When the (100) SrCrMn₂F₈ surface (Cmmm) (slab thickness = 10.5 Å) is calculated with DFT (PBEsol) (remark: not the ground state), the E_surf is 0.33 J m-2.
We ran v2-sregTM on the Ptᵢ× defect in PtPd₃Se₈ (C2/m) (36-atom simulation cell) and found that its electronic DOS in a window of about ±0.4 eV centered on the Fermi energy is 0.365 states/eV per atom.
We ran hybrid DFT (HSE06) on a 2D sheet of neptunyl fluoride (R3̄m) (number of layers: 1) and found that its largest single-site spin moment (m_max) is 1.121 μ_B.
When CaScBi₂ (R3̄m) is calculated with DFT (PBEsol), the electronic DOS in a window of about ±0.2 eV centered on the Fermi energy is 0.484 states/eV per atom, the Fermi velocity averaged over the Fermi surface is 5.001 10⁵ m/s, the C11 is 54.52 GPa, the C12 is 33.45 GPa, the C13 is 45.83 GPa and the C33 is 58.36 GPa.
We ran DFT (PBEsol) on ScNiSn (F4̄3m) (remark: without LO-TO splitting) and found that its maximum zone-center phonon frequency (no LO-TO splitting) is 228 cm-1.
When the (001) surface of Sr2NF (Fd-3m) (7.9 Å film) is calculated with hybrid DFT (HSE06), the EA is 1.32 eV.
We ran hybrid DFT (HSE06) on the (110) RhPdZnGa surface (P4mm) (slab thickness = 10.7 Å) and found that its calculated band gap is 0.00 eV.
We ran SevenNet-l3i5 (machine-learned potential) on the Ga_{Al} defect in TaRuCoAl (F4̄3m) (sublattice concentration 1/8) and found that its ΔE_sub is 0.97 eV.
We ran DFT (PBEsol) on the (110) SrH₄N₂ surface (I4₁/amd) (slab thickness = 5.8 Å) and found that its E_surf is 0.35 J m-2.
We ran r2SCAN+SOC on the Te_{Cl} defect in strontium copper oxychloride (I4/mmm) (sublattice concentration 1/10) (remark: doubtful) and found that its electronic DOS in a window of about ±0.4 eV centered on the Fermi energy is 0.187 states/eV per atom.
We ran PBEsol+U on the Mn_{Ta} defect in M-yttrium tantalate (sublattice concentration 1/4) and found that its net spin magnetic moment per cell is 2 μ_B and its largest single-site spin moment (m_max) is 2.014 μ_B.
We ran vdW-DF-cx on the Cr_{Mo} defect in MoNiP (Pnma) (sublattice concentration 1/8) and found that its electronic DOS in a window of about ±0.4 eV centered on the Fermi energy is 0.747 states/eV per atom, its spin polarisation near the Fermi level is 3.73 %, its net spin magnetic moment per cell is 2.808 μ_B and its largest single-site spin moment (m_max) is 2.233 μ_B.